Simulation summary

[HSE] TiNi₄P₂ in No. 136: density of states within about 0.4 eV of the Fermi energy = 0.530 states/eV per atom
[LDA] MoVSe₃Te in No. 156: density of states within about 0.4 eV of the Fermi energy = 0.418 states/eV per atom, spin polarisation near the Fermi level = -14.28 %, largest atomic spin magnetic moment = 0.711 μB
[r²SCAN] LiBa₃Ru₂O₉ in No. 164, neutral missing oxygen atom (v_O) (next to 2 Ru), calculated in a cell of 30 atoms: density of states within about 0.4 eV of the Fermi energy = 0.590 states/eV per atom
[SG4] Sr₂ZrTaO₆ in No. 225: density of states within about 0.4 eV of the Fermi energy = 0.185 states/eV per atom, Voigt–Reuss–Hill shear modulus = 82.20 GPa, Young's modulus (Voigt–Reuss–Hill average) = 213.8 GPa, elastic stiffness constant C11 = 371.6 GPa, elastic stiffness constant C12 = 82.00 GPa, elastic stiffness constant C44 = 55.20 GPa
[HSE] Ta3Sn in Pm-3n, Mg substituting for Ta, 1 in 24: density of states within about 0.4 eV of the Fermi energy = 0.639 states/eV per atom
[r²SCAN+rVV10] BaSr₂AlO in No. 47, neutral missing strontium atom (v_Sr), calculated in a cell of 30 atoms: density of states within about 0.4 eV of the Fermi energy = 0.682 states/eV per atom
[r²SCAN] NbV₅Fe₂ in No. 139: density of states within about 0.4 eV of the Fermi energy = 0.718 states/eV per atom
[r²SCAN] In₅GaN₄Sb₂ in No. 8, substitutional arsenic on the nitrogen site (As_N) (site 3 of 4), 25% As doping: density of states within about 0.4 eV of the Fermi energy = 0.141 states/eV per atom